Calculations on Mg2InSbN4 (space group Pmn21) (at 600 K) with r2SCAN meta-GGA yield a lattice thermal conductivity within one 100 nm grain (a) of 14 W/(m K), a lattice thermal conductivity within one 100 nm grain (b) of 6.0 W/(m K) and a lattice thermal conductivity within one 100 nm grain (c) of 9.1 W/(m K).